An ordered monolayer of the carboxylic acid C5H10O2 (R-COOH → RCOO* + ½ H2, R = butyl) on unmodified tantalum (110) was studied in rev-vdW-DF2 (remark: this kind of calculation missed its lab check; at one density or more, a carboxylate has bent over, and binds through its carbon too), where its surface coverage that minimizes the energy per molecule (out of 3.72, 4.35 and 5.21) equals 3.72 molecules/nm². the reactant complex of the gas-phase reaction Hf(CH3O)(MeCp)2(CH3) + HOSiH2OSiH2OH → Hf(OSiH2OSiH2OH)(CH3O)(MeCp)(CH3) + MeCpH (singlet; path: direct proton transfer from the second OH; second reactant: a molecular model of a pair of neighbouring silanols; surface modeled: silica; MeCpH: 1-methylcyclopentadiene) was studied in ωB97M-V//ωB97X-D3(BJ) (remark: not checked against measurements), where its relative enthalpy at 298 K (vs. separated reactants) equals -58.6 kJ/mol. A Si atom (bonded to 3 Si at 2.34 to 2.40 Å; 3.5 Å from the defect's centre; 7.6 Å into the Si from the interface) at a Si vacancy (charge -1; spin moment 1 μB; 7.7 Å into the Si from the interface) in a stack of SiO2/Si(001) under 1.5% biaxial compressive strain was studied in HSE06 (remark: one small model of the interface), where its ground-state Si partial charge from intrinsic atomic orbitals equals -0.13 e. The reaction Zr-O + CH3OH → Zr-OCH3 + H-O of one molecule with one Zr-O bond in a-ZrO2 (d(Zr–O) = 2.18 Å, bond selected for a low-lying product, attacked Zr 6-fold coordinated by O, leaving O 4-fold coordinated by Zr, angles 100°, 103°, 106° to the bond) was studied in PBE0-D3(BJ) on r2SCAN+rVV10 geometries (remark: the same calculation in r2SCAN+rVV10 missed its lab check on reaction energies; a learned potential made the glass; other bonds change too; the search is unsure in glasses with a metal; the attacked bond doesn't fully break), where its reaction energy relative to the gas-phase molecule and the pristine glass (negative = exothermic) equals -0.22 eV. Within harmonic transition-state theory on RPBE//rev-vdW-DF2, the reaction CH3OH* → CH3* + OH* on Ir(111) precovered with 1.9 hfac per nm² (1.61 nm² cell, hfac: hexafluoroacetylacetonate) is found to have a base-10 logarithm of the reaction probability per incident gas molecule at 300 °C, if not blocked by the layer of -26.4. Within r2SCAN, an O atom (bonded to 2 Ga and 1 Zn; 3.16 Å from the defect) at an O vacancy with one H 3.7 Å away (charge -1; as H on metal; the missing O was bonded to 2 Ga and 1 Zn; the metals nearest to the vacant site are Zn at 1.4 Å, In at 1.9 Å, Zn at 2.3 Å, Ga at 3.0 Å and Zn at 3.3 Å) in amorphous In-Ga-Zn oxide (In:Ga:Zn = 1:1:2) (remark: not checked against measurements; a learned potential made the glass; metals trap two of the electrons, and in HSE06 such forms are almost never as stable as charge +1; without the cell's charged background, about 0.2 eV higher per unit of positive charge; with the core hole its sign may differ) is found to have an O 1s binding energy shift in the initial-state approximation, relative to the O mean in the pristine film of 0.26 eV and an initial-state O 1s core-level shift (CLS) from the same atom's binding energy in the pristine structure of 0.22 eV. Within RPBE, a regular Si-N bond near the interface of nitrided SiO2 on the polar faces of 4H-SiC (0.3 Å into the amorphous SiO2 from interface 1, the Si face, (0001), of 4H-SiC against nitrided SiO2, total charge 0, reaction: Si-N + NH3 → Si-NH2 + H-N) (remark: one path at one site in one model; more than one step, with one saddle converged; not checked against measurements) is found to have a forward energy barrier of 2.71 eV and an ETS − EFS of 0.78 eV. Al on Zr's site next to Sc on Hf's site in HfZrO4 (Pc) (polar orthorhombic phase, Hf and Zr in alternate (001) planes, charge -1, spin 1/2, about C1 symmetry, nucleus: Hf with 7 O at 2.02 to 2.28 Å, 3.22 Å from the atom with the most spin) was studied in PBEsol on HSE06 geometries (remark: this charge is never the stable one), where its Voronoi atomic spin population ρ equals -0.002 electrons.